{"formula": "antiperovskite Co3FeN", "xc": "r²SCAN", "log moment slope with log volume": 0.43, "hydrostatic bulk modulus [GPa]": 232}
{"formula": "AgNiTi4", "sg": "P4/mmm", "xc": "r²SCAN", "log moment slope with log volume": 9.68, "hydrostatic bulk modulus [GPa]": 131}
{"formula": "GaLa3O", "sg": "C2/m", "xc": "r2SCAN+rVV10", "log moment slope with log volume": 0.82, "hydrostatic bulk modulus [GPa]": 35.1}
{"formula": "SnFeSc2C", "sg": "P4/mmm", "xc": "r²SCAN", "log moment slope with log volume": 0.76, "hydrostatic bulk modulus [GPa]": 111}
{"formula": "Mn2Rh3Si", "sg": "Cmmm", "xc": "r²SCAN", "log moment slope with log volume": 0.32, "hydrostatic bulk modulus [GPa]": 197}
{"formula": "GaMgGd", "sg": "P-62m", "xc": "r²SCAN", "log moment slope with log volume": 0.04, "hydrostatic bulk modulus [GPa]": 61.7}
{"formula": "In2CuBa6N", "sg": "C2/m", "xc": "r²SCAN", "log moment slope with log volume": 1.76, "hydrostatic bulk modulus [GPa]": 22.8}
{"formula": "brownmillerite AlMnSr2O5", "xc": "r2SCAN+U", "log moment slope with log volume": 0.21, "hydrostatic bulk modulus [GPa]": 129}
{"formula": "PtFeMo3N", "sg": "P213", "xc": "r²SCAN", "log moment slope with log volume": 1.18, "hydrostatic bulk modulus [GPa]": 277}
{"formula": "VTiBa2S6", "sg": "C2/m", "xc": "r²SCAN", "log moment slope with log volume": -0.03, "hydrostatic bulk modulus [GPa]": 51.8}
{"formula": "Ga3Cr4Y2C3", "sg": "C2/c", "xc": "r²SCAN", "log moment slope with log volume": 1.55, "hydrostatic bulk modulus [GPa]": 127}
{"formula": "Au8V", "sg": "I4/mmm", "xc": "r²SCAN", "log moment slope with log volume": 0.18, "hydrostatic bulk modulus [GPa]": 145}